First-principles data

Compound  Space group  System  Functional  Result  experiment
NaTi2TaN4  P6_3/mmc  no spin  r2SCAN meta-GGA  ρ 6.90 g/cm³; cohesive energy of the solid 6.13 eV per atom; DOS at the Fermi level 0.013 per eV per atom  -
LaTe3  P21/m  -  r2SCAN+D4  ρ 5.98 g/cm³; energy relative to the most stable decomposition products 192 meV per atom; DOS at the Fermi level 0.81 per eV per atom  LaTe3 (orthorhombic (pseudotetragonal), Cmcm): density 6.88 g/cm³
Pb2Sc5Hf2N6  P6_3/mmc  -  r2SCAN meta-GGA  ρ 8.10 g/cm³; energy relative to the most stable decomposition products 101 meV per atom; cohesive energy of the solid 6.18 eV per atom; DOS at the Fermi level 0.27 per eV per atom  -
TaW2B3  Cmcm  -  r2SCAN meta-GGA  ρ 15.13 g/cm³; energy relative to the most stable decomposition products 21 meV per atom; cohesive energy of the solid 7.61 eV per atom; DOS at the Fermi level 0.31 per eV per atom  -
GdBi15Te15Se16S  P1  -  r2SCAN+rVV10  ρ 7.20 g/cm³; energy relative to the most stable decomposition products 69 meV per atom; cohesive energy of the solid 2.99 eV per atom  -
Y4MgAs4Te  I4/mmm  -  r2SCAN meta-GGA  ρ 5.34 g/cm³; energy relative to the most stable decomposition products 51 meV per atom; cohesive energy of the solid 4.81 eV per atom; DOS at the Fermi level 0.04 per eV per atom  -
MgNiO3  R-3  -  r2SCAN+rVV10  ρ 4.73 g/cm³; energy relative to the most stable decomposition products 11 meV per atom; cohesive energy of the solid 4.84 eV per atom  -
KTl7U2O10  Pm  -  r2SCAN meta-GGA  ρ 8.89 g/cm³; energy relative to the most stable decomposition products 15 meV per atom; cohesive energy of the solid 4.64 eV per atom  -
CoGeO4  P-421m  -  r2SCAN meta-GGA  ρ 6.06 g/cm³; cohesive energy of the solid 4.76 eV per atom; DOS at the Fermi level 0.064 per eV per atom  -
Mn2GeC  P6_3/mmc  -  r2SCAN meta-GGA  ρ 7.20 g/cm³; energy relative to the most stable decomposition products 72 meV per atom; cohesive energy of the solid 4.56 eV per atom; DOS at the Fermi level 0.12 per eV per atom  -
monticellite (CaMgSiO4)  -  -  r2SCAN meta-GGA  ρ 3.06 g/cm³; energy relative to the most stable decomposition products -14 meV per atom; cohesive energy of the solid 6.05 eV per atom  density 3.046 g/cm³ (monticellite, 298 K)
BiBO3  P212121  -  r2SCAN meta-GGA  ρ 6.86 g/cm³; energy relative to the most stable decomposition products 17 meV per atom; cohesive energy of the solid 5.37 eV per atom  -
SrSiO3  P-1  -  r2SCAN meta-GGA  ρ 3.84 g/cm³; energy relative to the most stable decomposition products 16 meV per atom; cohesive energy of the solid 6.25 eV per atom  SrSiO3 (monoclinic, C2/c): density 3.65 g/cm³
KNa5(C2O4)3  P-1  -  r2SCAN+rVV10  ρ 2.43 g/cm³; energy relative to the most stable decomposition products 33 meV per atom; cohesive energy of the solid 5.30 eV per atom  -
Rb2LiInF6  Fm-3m  -  r2SCAN meta-GGA  ρ 4.59 g/cm³; energy relative to the most stable decomposition products -24 meV per atom; cohesive energy of the solid 4.10 eV per atom  -
Nd7B8C8TeSeS3  Aea2  -  r2SCAN+rVV10  ρ 5.89 g/cm³; energy relative to the most stable decomposition products 28 meV per atom; DOS at the Fermi level 0.10 per eV per atom  -
CeMgZr3N6  P21/m  -  r2SCAN meta-GGA  ρ 6.28 g/cm³; energy relative to the most stable decomposition products 27 meV per atom; cohesive energy of the solid 6.37 eV per atom  -
CaYNiTaO6  P2_1  -  r2SCAN+U  ρ 6.58 g/cm³; energy relative to the most stable decomposition products 0 meV per atom  -
Ca2Pt(OH)2S2  C2/m  -  r2SCAN meta-GGA  ρ 4.59 g/cm³; energy relative to the most stable decomposition products 58 meV per atom; cohesive energy of the solid 4.63 eV per atom  -
K3LiMgNiAs2S2  P222_1  -  r2SCAN meta-GGA  ρ 2.85 g/cm³; energy relative to the most stable decomposition products 55 meV per atom; cohesive energy of the solid 3.22 eV per atom  -
spinel Ag2MoO4  -  -  r2SCAN meta-GGA  ρ 6.21 g/cm³; energy relative to the most stable decomposition products -25 meV per atom; cohesive energy of the solid 4.56 eV per atom  density 6.18 g/cm³ (cubic, 298 K)
IrSe2  Pa-3  -  r2SCAN meta-GGA  ρ 10.49 g/cm³; energy relative to the most stable decomposition products 130 meV per atom; cohesive energy of the solid 4.35 eV per atom; DOS at the Fermi level 0.93 per eV per atom  -
Ra2ZnTeO6  R-3m  -  r2SCAN meta-GGA  ρ 8.34 g/cm³; energy relative to the most stable decomposition products -44 meV per atom; cohesive energy of the solid 4.51 eV per atom  -
Mg4HgS5  I-4  -  r2SCAN meta-GGA  ρ 3.27 g/cm³; energy relative to the most stable decomposition products 32 meV per atom; cohesive energy of the solid 3.56 eV per atom  -